We ran HSE06 with spin–orbit coupling on a GaSb/Al0.0625Ga0.9375P0.125Sb0.875 heterostructure, strained to GaSb (001) and found that its electron barrier from the first layer into the second is -0.0637 eV, its hole barrier from the first layer into the second is 0.0389 eV, its calculated first layer's gap is 0.589 eV and its calculated second layer's gap is 0.564 eV. We ran HSE06 with spin–orbit coupling on MgS0.125Te0.875/Hg0.4375Cd0.5625Te on Hg0.3125Mg0.6875Te(001) and found that its electron barrier from the first layer into the second is -1.35 eV, its hole barrier from the first layer into the second is -0.882 eV, its calculated first layer's gap is 2.74 eV and its calculated second layer's gap is 0.507 eV. We ran HSE06 with spin–orbit coupling on an Al0.5625Ga0.4375As0.9375P0.0625/AlGaAs (Al content 18.75%) heterostructure, strained to GaAs (001) and found that its electron barrier from the first layer into the second is -0.178 eV, its hole barrier from the first layer into the second is -0.244 eV, its calculated first layer's gap is 1.96 eV and its calculated second layer's gap is 1.53 eV. When an In0.0625Al0.9375As0.875Sb0.125/GaAs heterostructure, strained to GaAs (001) is calculated with HSE06 with spin–orbit coupling, the electron barrier from the first layer into the second is -0.0552 eV, the hole barrier from the first layer into the second is -0.221 eV, the calculated first layer's gap is 1.58 eV and the calculated second layer's gap is 1.30 eV. When a Ge/SiGe (Ge content 90.625%) heterostructure, strained to Ge0.875Sn0.125 (001) is calculated with HSE06 with spin–orbit coupling, the electron barrier from the first layer into the second is 0.0806 eV, the hole barrier from the first layer into the second is 0.0479 eV, the calculated first layer's gap is 0.401 eV and the calculated second layer's gap is 0.530 eV. We ran HSE06 with spin–orbit coupling on a GaN/AlGaN (Al content 56.25%) heterostructure, strained to Al0.5625Ga0.4375N (10−10) and found that its electron barrier from the first layer into the second is 0.591 eV, its calculated first layer's gap is 3.39 eV and its calculated second layer's gap is 4.48 eV. When an In0.1875Ga0.8125P0.6875Sb0.3125/Al0.1875Ga0.8125P0.4375Sb0.5625 heterostructure, strained to InP (001) is calculated with HSE06 with spin–orbit coupling, the electron barrier from the first layer into the second is 0.231 eV, the hole barrier from the first layer into the second is -0.0204 eV and the calculated first layer's gap is 0.967 eV. We ran HSE06 with spin–orbit coupling on an InGaSb (In content 6.25%)/InAs heterostructure, strained to GaSb (001) and found that its electron barrier from the first layer into the second is -0.827 eV, its hole barrier from the first layer into the second is 0.590 eV, its calculated first layer's gap is 0.499 eV and its calculated second layer's gap is 0.263 eV. We ran a dielectric-dependent hybrid with spin–orbit coupling on LaGaO3/LaAl0.75Y0.25O3 on SrTiO3(001) (remark: this method failed a lab check: barrier for electrons) and found that its electron barrier from the first layer into the second is 0.701 eV. We ran HSE06 with spin–orbit coupling on InP0.875Sb0.125/InP on InP0.875Sb0.125(001) and found that its electron barrier from the first layer into the second is 0.0949 eV, its hole barrier from the first layer into the second is 0.230 eV, its calculated first layer's gap is 0.915 eV and its calculated second layer's gap is 1.24 eV. We ran HSE06 with spin–orbit coupling on a Ge/SiGe (Ge content 43.75%) heterostructure, strained to Si (001) and found that its electron barrier from the first layer into the second is -0.244 eV, its hole barrier from the first layer into the second is 0.606 eV, its calculated first layer's gap is 0.455 eV and its calculated second layer's gap is 0.816 eV. When In0.9375Al0.0625As0.875Sb0.125/In0.6875Al0.0625Ga0.25As on GaSb(001) is calculated with HSE06 with spin–orbit coupling, the electron barrier from the first layer into the second is 0.00643 eV, the hole barrier from the first layer into the second is 0.0365 eV, the calculated first layer's gap is 0.250 eV and the calculated second layer's gap is 0.293 eV. When AlAs/Al0.625Ga0.375As0.625Sb0.375 on GaAs0.875Sb0.125(001) is calculated with HSE06 with spin–orbit coupling, the electron barrier from the first layer into the second is 0.226 eV, the hole barrier from the first layer into the second is -0.751 eV, the calculated first layer's gap is 1.93 eV and the calculated second layer's gap is 1.40 eV. When an InGaSb (In content 37.5%)/In0.875Ga0.125As0.625Sb0.375 heterostructure, strained to InAs (001) is calculated with HSE06 with spin–orbit coupling (remark: a layer has next to no gap), the electron barrier from the first layer into the second is -0.646 eV, the hole barrier from the first layer into the second is 0.329 eV, the calculated first layer's gap is 0.345 eV and the calculated second layer's gap is 0.0276 eV. When an AlGaAs (Al content 25%)/GaAsP (P content 50%) heterostructure, strained to GaAs (001) is calculated with HSE06 with spin–orbit coupling, the electron barrier from the first layer into the second is 0.109 eV, the hole barrier from the first layer into the second is 0.00143 eV, the calculated first layer's gap is 1.62 eV and the calculated second layer's gap is 1.73 eV. When In0.625Ga0.375As0.9375P0.0625/In0.625Al0.375As0.9375P0.0625 on In0.625Al0.375As0.9375P0.0625(001) is calculated with HSE06 with spin–orbit coupling, the electron barrier from the first layer into the second is 0.415 eV, the hole barrier from the first layer into the second is 0.197 eV, the calculated first layer's gap is 0.576 eV and the calculated second layer's gap is 1.19 eV. We ran a dielectric-dependent hybrid with spin–orbit coupling on a β-AlIn0.25Ga0.75O3/β-(Al0.375Ga0.625)2O3 heterostructure, strained to β-Ga2O3 (−201) and found that its electron barrier from the first layer into the second is -0.0738 eV, its calculated first layer's gap is 5.75 eV and its calculated second layer's gap is 5.73 eV. When a SrSn0.25Ti0.75O3/CaSnO3 heterostructure, strained to SrTiO3 (001) is calculated with a dielectric-dependent hybrid with spin–orbit coupling (remark: this method failed a lab check: barrier for electrons), the electron barrier from the first layer into the second is 0.598 eV. We ran HSE06 with spin–orbit coupling on ZnS0.375Te0.625/Hg0.0625Mg0.9375Se on InP(001) and found that its electron barrier from the first layer into the second is 0.000907 eV, its hole barrier from the first layer into the second is 1.28 eV, its calculated first layer's gap is 1.85 eV and its calculated second layer's gap is 3.13 eV. When In0.4375Ga0.5625Sb/AlSb on GaSb(001) is calculated with HSE06 with spin–orbit coupling, the electron barrier from the first layer into the second is 0.556 eV, the hole barrier from the first layer into the second is 0.574 eV, the calculated first layer's gap is 0.326 eV and the calculated second layer's gap is 1.46 eV. When a GaN/AlGaN (Al content 43.75%) heterostructure, strained to GaN (0001) is calculated with HSE06 with spin–orbit coupling, the electron barrier from the first layer into the second is 0.490 eV, the calculated first layer's gap is 3.22 eV and the calculated second layer's gap is 4.00 eV. We ran HSE06 with spin–orbit coupling on an InAsP (P content 43.75%)/InP heterostructure, strained to InP (001) and found that its electron barrier from the first layer into the second is 0.260 eV, its hole barrier from the first layer into the second is 0.366 eV, its calculated first layer's gap is 0.757 eV and its calculated second layer's gap is 1.38 eV. When a Ge/SiGe (Ge content 96.875%) heterostructure, strained to Si0.3125Ge0.6875 (110) is calculated with HSE06 with spin–orbit coupling, the electron barrier from the first layer into the second is 0.0102 eV, the hole barrier from the first layer into the second is 0.0289 eV, the calculated first layer's gap is 0.624 eV and the calculated second layer's gap is 0.663 eV. When a CdMgTe (Cd content 18.75%)/Hg0.6875Cd0.125Mg0.1875S0.0625Te0.9375 heterostructure, strained to CdTe (001) is calculated with HSE06 with spin–orbit coupling, the electron barrier from the first layer into the second is -1.50 eV, the hole barrier from the first layer into the second is -0.708 eV, the calculated first layer's gap is 2.54 eV and the calculated second layer's gap is 0.333 eV.